DFT results

diamond cubic Si (space group Fd-3m), Al on Si's site next to interstitial O
functional: DFT (r2SCAN)
pair binding energy (positive means attraction) for (Al(Si)–O(i))[-1] formed from Al(Si)[-1] + O(i)[0]: 0.08 eV

NbNi3 (space group Pmmn), (010) surface, ending in half a plane of Ni over NbNi
functional: DFT (r2SCAN)
isotropic surface stress f (tensile positive): 2.3 N/m

Ag2HgSnS4 (space group I-42m), (001) surface, ending in half a plane of Ag over 2 S
functional: r2SCAN+rVV10
isotropic surface stress f (tensile positive): 0.2 N/m

orthorhombic CuYBaSe3 (space group Cmcm, orthorhombic), Se vacancy, site 8f at 0 0.36 0.56
functional: hybrid DFT (HSE06)
remark: further charges may be stable
charge-state transition level (+2/+1) referenced to the VBM: 1.00 eV
charge-state transition level (+2/+1) under the CBM: 0.78 eV
charge-state transition level (+1/0) referenced to the VBM: 1.28 eV
charge-state transition level (+1/0) under the CBM: 0.50 eV

β-lithium boron nitride, Co-for-Li substitution, site 4e at 0.24 0.21 0.31
functional: hybrid DFT (HSE06)
charge-state transition level (+1/0) referenced to the VBM: 2.76 eV
charge-state transition level (+1/0) under the CBM: 1.95 eV
charge-state transition level (0/-1) referenced to the VBM: 3.71 eV
charge-state transition level (0/-1) under the CBM: 0.99 eV
charge-state transition level (-1/-2) referenced to the VBM: 4.30 eV
charge-state transition level (-1/-2) under the CBM: 0.40 eV

orthorhombic Pb2As3O6Cl (space group Pnma, orthorhombic)
functional: hybrid DFT (HSE06)
calculated bandgap in the monolayer limit: 4.83 eV

tetragonal Pt2SrGe2 (space group P4/nmm, tetragonal), (1 0 0) slab, Pt2SrGe2-terminated, with Pt2SrGe2 beneath
functional: DFT (r2SCAN)
Δz of surface Sr (positive away from the slab center): -0.01 Å
Δz of surface Ge (positive away from the slab center): 0.10 Å

monoclinic hafnia, In-for-Hf substitution complexed with an Al-for-Hf substitution
functional: PBE0
pair binding energy (positive means attraction) for (Al(Hf)–In(Hf))[-2] formed from Al(Hf)[-1] + In(Hf)[-1]: 0.02 eV

Eu2Rh5B4 (space group Fmmm), (001) surface, ending in half a plane of Rh over Eu
functional: DFT (r2SCAN)
Δz of surface Rh (positive away from the slab center): -0.16 Å

bixbyite indium(III) oxide (space group Ia-3, cubic), F interstitial defect complexed with a Zr-for-In substitution
functional: hybrid DFT (HSE06)
total magnetic moment in charge state +1: 1 μ_B
total magnetic moment in charge state 0: 0 μ_B

monoclinic Ga2Na2GeO6 (space group C2/m, monoclinic), vanadium-for-Ga substitution
functional: r2SCAN with HSE06 band edges
zero-phonon line for hole capture in charge state 0: 2.63 eV
Franck–Condon shift for hole capture at charge 0: 1.11 eV
⟨ħω⟩ (h⁺ capture, initial q = 0): 68 meV
lower bound on the Huang–Rhys factor S for hole capture in charge state 0: 16.4
classical activation barrier to radiationless hole capture at a centre of charge 0: 0.52 eV
luminescence peak if a centre of charge 0 captures a hole radiatively: 1.52 eV

tetragonal Sn4CaTe5 (space group I4/mmm, tetragonal), (1 1 0) slab, Sn4CaTe5-terminated, with Sn4CaTe5 beneath, from the bulk band edges
functional: r2SCAN+rVV10
electron affinity χ: 3.56 eV